tetragonal Ti-Ta-Ni compound Ti$_2$TaNi in P4/mmm was studied in r²SCAN, where its volume per atom equals 15.5 A^3/atom. CaCo6As4 in P-6m2 was studied in HSE12s, where its D(E) averaged from about 0.4 eV below to about 0.4 eV above E$_F$ equals 0.281 states/eV per atom. Within PBEsol+DMFT, the (001) surface plane of tetragonal niobium oxide (Nb$_4$O$_5$) in P4$_2$/nmc (4.8 Å film) is found to have a largest lasting magnetic moment of any d shell in the paramagnetic regime of 0.133 μ_B, a largest instantaneous d-shell magnetic moment of 1.597 μ_B and a quasiparticle mass enhancement of 1.135. The (10$\bar{1}$0) surface plane of hexagonal magnesium copper phosphide (MgCuP) in P$\bar{6}$2m (21.7 Å film) was studied in BEEF-vdW (remark: doubtful: it includes the strain energy of another functional's geometry), where its surface formation energy equals 1.06 J/m2. Within LDA, a neutral vacancy on the O sublattice in tetragonal scandium titanium tin oxide (Sc$_2$Ti$_2$Sn$_2$O) in I4/mmm (35-atom cell) is found to have a D(E) averaged from about 0.4 eV below to about 0.4 eV above E$_F$ of 0.929 states/eV per atom. monoclinic magnesium cadmium zinc telluride (Mg$_3$CdZn$_2$Te$_6$) in Cm was studied in PBEsol, where its Voigt–Reuss–Hill shear modulus equals 14.89 GPa, its Young's modulus (Voigt–Reuss–Hill average) equals 39.82 GPa and its ν$_H$ equals 0.337. orthorhombic Mg$_2$Pb$_8$SSe$_4$Te$_5$ in Amm2 was studied in PBEsol (remark: doubtful: the gap is so narrow that the bands may be inverted), where its CBM effective mass equals 0.28 m₀. Within HSE06, orthorhombic niobium tungsten selenide (NbW$_3$Se$_8$) in Imm2 is found to have a D(E) averaged from about 0.4 eV below to about 0.4 eV above E$_F$ of 0.204 states/eV per atom. Within HSE06, the (110) surface plane of orthorhombic Ba-Pt compound Ba$_2$Pt$_3$ in Cmce (7.3 Å film) (remark: doubtful: it includes the strain energy of another functional's geometry) is found to have a surface formation energy of 0.91 J/m2. Nb24Te7Br in Cmmm (far pair) was studied in r2SCAN+SOC, where its D(E) averaged from about 0.4 eV below to about 0.4 eV above E$_F$ equals 0.539 states/eV per atom. Within r2SCAN+SOC, rhombohedral La-Pt-Al compound LaPt$_4$Al$_3$ in R$\bar{3}$m is found to have a D(E) averaged from about 0.4 eV below to about 0.4 eV above E$_F$ of 0.279 states/eV per atom. A neutral H interstitial in In4AsSb3 in Pmm2 (32-atom cell, from the pure elements) was studied in PBEsol+D3(BJ) (remark: doubtful: it includes the strain energy of another functional's geometry), where its E$_{form}$ equals 1.13 eV.